Simulation summary

[r²SCAN] ordered HgSn0.5Ge0.5P2 (I-4): average volume per atom = 24 Å3/atom
[r²SCAN] RbKTl2Au4Te4 (C2/m): formation energy from the elements = -0.5 eV per atom
[GGA-PBEsol] Zr3Zn intermetallic (Pm-3m): electrical resistivity at 300 K = 39 μΩ-cm
[MACE-MPA-0 (machine-learned potential)] TaNiSi (tantalum nickel silicide) (F-43m), at 15 GPa: average volume per atom = 14 Å3/atom
[GGA-PBEsol] ScHfZnGa intermetallic (P4mm) (remark: without LO-TO splitting): highest-frequency Γ mode without LO–TO splitting = 228 1/cm
[LAK] ordered Cs0.5Rb0.5SrP (P4mm): harmonic mean of the directional hole effective masses = 0.863 m_0
[HSE] Au3VTe4 (gold vanadium telluride) (P-43m) (remark: doubtful: two programs disagree under PBEsol): formation energy from the elements = -0.2 eV per atom
[GGA-PBEsol] ordered Cd0.75Hg0.25Se0.625Te0.375 (P3m1): bulk modulus B0 = 47 GPa
[HSE] ZnSiN2 (I-42d): computed bandgap = 4.6 eV
[GGA-PBEsol] PtRh2Cd intermetallic (Cmmm): density of states within about 0.2 eV of the Fermi energy = 1.025 states/eV per atom, mean Fermi speed = 3.981 10⁵ m/s, Hill shear modulus = 86.93 GPa, Hill-averaged Young's modulus = 231.0 GPa, Hill-averaged Poisson ratio = 0.329, polycrystalline longitudinal sound velocity = 4.889 km/s
[HSE] Ge1 S5 Sr4 (I4): computed min. direct gap = 3.534 eV
[r²SCAN] Ca3Cd (Pm-3m) (remark: without LO-TO splitting): highest-frequency Γ mode without LO–TO splitting = 210 1/cm